Within PET-MAD-S 1.6 (machine-learned potential), tetragonal CsGaF4 (I-4m2) is found to have an E_form of -2.93 eV atom⁻¹.

ZnGa2GeO6 (P-6m2) was studied in DFT (LDA) (remark: doubtful: it includes the strain energy of another functional's geometry), where its E_form equals -1.88 eV atom⁻¹.

Within PET-MAD-S 1.6 (machine-learned potential), orthorhombic CsAuLiCl3 (Ama2) is found to have an E_form of -1.51 eV atom⁻¹.

HfZr3O8 (Amm2) was studied in DFT-PBE (remark: doubtful: it includes the strain energy of another functional's geometry), where its E_form equals -3.44 eV atom⁻¹.

Sn3S5Se (P3m1) was studied in PET-OMAD-S+D3(BJ) (machine-learned potential), where its E_form equals -0.55 eV atom⁻¹.

Within DFT-r2SCAN, hexagonal Sb3NTe3 (P-62m) (remark: doubtful: it includes the strain energy of another functional's geometry) is found to have an E_form of 0.17 eV atom⁻¹.

cubic AlB3P4 (P-43m) was studied in AM05, where its E_form equals -0.23 eV atom⁻¹.

monoclinic La2YAlO6 (C2/m) was studied in DFT-PBEsol (remark: doubtful: it includes the strain energy of another functional's geometry), where its E_form equals -3.50 eV atom⁻¹.

Within DFT-r2SCAN, rhombohedral LaY2ScO6 (R3) (remark: doubtful: it includes the strain energy of another functional's geometry) is found to have an E_form of -3.83 eV atom⁻¹.

hexagonal WTiS2Se2 (P-6m2) was studied in optB88-vdW, where its E_form equals -0.99 eV atom⁻¹.

orthorhombic PtNiGe2 (Pmc2_1) was studied in WC (remark: doubtful: it includes the strain energy of another functional's geometry), where its E_form equals -0.43 eV atom⁻¹.

Within DFT (LDA), hexagonal TaNbC2 (P-6) (remark: doubtful: it includes the strain energy of another functional's geometry) is found to have an E_form of -0.12 eV atom⁻¹.

Within DFT-PBE, tetragonal KNa2SbBr6 (P4/m) is found to have an E_form of -1.18 eV atom⁻¹.

Within DFT-PBEsol, orthorhombic Ca3SnTi2O9 (Cmmm) is found to have an E_form of -2.85 eV atom⁻¹.

Within DFT (LDA), tetragonal BaSnHfZrO6 (I-4) (remark: doubtful: it includes the strain energy of another functional's geometry) is found to have an E_form of -3.28 eV atom⁻¹.

Within PBE+D3(BJ), hexagonal Al2SeS (P-6m2) is found to have an E_form of -0.78 eV atom⁻¹.

Within AM05, AuAlO2 (R-3m) (started as C2/m) (remark: doubtful: it includes the strain energy of another functional's geometry) is found to have an E_form of -1.87 eV atom⁻¹.

Within DFT-PBE, cubic GaAlN2 (F-43m) is found to have an E_form of -0.92 eV atom⁻¹.

tetragonal CoNi3CuAl5 (P4mm) was studied in DFT-r2SCAN, where its E_form equals -0.59 eV atom⁻¹.

trigonal TaSi3C3Sn (P3m1) was studied in PET-OMAD-S (machine-learned potential), where its E_form equals 0.35 eV atom⁻¹.

Ga3PAs2 (Cm) was studied in DFT-PBEsol (remark: doubtful: it includes the strain energy of another functional's geometry), where its E_form equals -0.33 eV atom⁻¹.

Within DFT-PBE, orthorhombic AuNiIn8 (C222) is found to have an E_form of -0.09 eV atom⁻¹.

Within DFT-r2SCAN, trigonal Al3NP2 (P3m1) is found to have an E_form of -0.73 eV atom⁻¹.

monoclinic Sc2InN3 (C2/m) was studied in SevenNet-0 (machine-learned potential), where its E_form equals -1.23 eV atom⁻¹.

orthorhombic InSbTe4 (Cmmm) was studied in PBE+D3(BJ) (remark: doubtful: it includes the strain energy of another functional's geometry), where its E_form equals 0.18 eV atom⁻¹.

hexagonal Pd4GeHf (P-6m2) was studied in DFT-PBEsol, where its E_form equals -0.54 eV atom⁻¹.

Within DFT-PBE, orthorhombic chromium sulfide bromide (Pmmn) (remark: doubtful: it includes the strain energy of another functional's geometry) is found to have an E_form of -0.93 eV atom⁻¹.

Within PET-OMat-S (machine-learned potential), monoclinic Zr3NiSi4 (Pm) is found to have an E_form of -0.63 eV atom⁻¹.

orthorhombic In5AlN6 (Pmm2) was studied in optB88-vdW (remark: doubtful: it includes the strain energy of another functional's geometry), where its E_form equals -0.39 eV atom⁻¹.

Within DFT-PBE, orthorhombic TiTa2WAl8 (Imm2) (remark: doubtful: it includes the strain energy of another functional's geometry) is found to have an E_form of -0.20 eV atom⁻¹.

tetragonal CeMoSi (P4/nmm) was studied in DFT-PBE (remark: doubtful: it includes the strain energy of another functional's geometry), where its E_form equals -0.38 eV atom⁻¹.

Fe2W Laves phase was studied in DFT-PBEsol (remark: doubtful), where its E_form equals -0.09 eV atom⁻¹.